Computed values

As measured, Zr3Al (Pm-3m) has a = 4.37 Å (L1_2). Within GGA-PBEsol, Zr3Al (Pm-3m) is found to have an a-axis lattice constant of 4.3292 Å.